Computed values

We ran r²SCAN+rVV10 on a surface Al atom (bonded to F and 3 N; 1.7 Å below the adsorbate-free surface's top heavy atom; one of 3 alike) beside intact adsorbed SiMe3(NMe2) on F-covered AlN(0001) (3 F per 4 topmost Al) (coverage 1.00 per nm²) (remark: the slab has an unscreened polarization field; a bond of the surface opens) and found that its d_Al-F is 1.66 angstrom, its min. Al-N bond distance is 1.89 angstrom and its Al-N bond length (max) is 1.93 angstrom.